Simulation summary

[LDA] CdSiNSb (P3m1), (11-20) surface, 9.8 Å film (remark: doubtful: it includes the strain energy of another functional's geometry): surface energy = 0.45 J/m²
[PBEsol] In4GaPAs4 (Imm2), (010) surface, 8.4 Å film: surface energy = 0.58 J/m²
[PET-OMAD-S (machine-learned potential)] NiAs-type PtSb(10-10) surface (P6_3/mmc), 3.7 Å film: surface energy = 0.68 J/m²
[LDA] rhombohedral CoYO3(11-20) surface (R-3c), 10.6 Å film: surface energy = 1.60 J/m²